{"compound": "FeCo8", "space_group": "I4/mmm", "system": "-1.6% uniaxial strain along [100]", "method": "PET-OMat-S (machine-learned potential)", "energy relative to the unstrained cell [meV/atom]": 2.174, "uniaxial stress, positive in tension [GPa]": -4.079}